Simulation summary

zinc-blende AsGa, Ir incorporated on the Ga sublattice (Ir_Ga), charge 0, spin 1, about Cs symmetry, nucleus: Ga with 4 As at 2.45 to 2.49 Å, 3.99 Å from the atom with the most spin, mean of 2 alike
functional: DD-PBE0 on HSE06 geometries
remark: the ground state is unsure; the isotropic part lacks core polarization
⁶⁹Ga isotropic hyperfine coupling: 39.1 MHz
Ga-69 dipolar hyperfine constant A_dip (A∥ = A_iso + 2A_dip): 2.07 MHz

zinc-blende GaP, pair made of the P vacancy and N incorporated on the P sublattice (V_P–N_P), charge 0, spin 1/2, about C1 symmetry, nucleus: Ga with 1 N at 2.06 Å and 2 P at 2.44 to 2.45 Å, with the most spin
functional: hybrid DFT (HSE06)
remark: this charge is never the stable one; the isotropic part lacks core polarization
⁶⁹Ga isotropic hyperfine coupling: 2332 MHz
Ga-69 dipolar hyperfine constant A_dip (A∥ = A_iso + 2A_dip): 68.2 MHz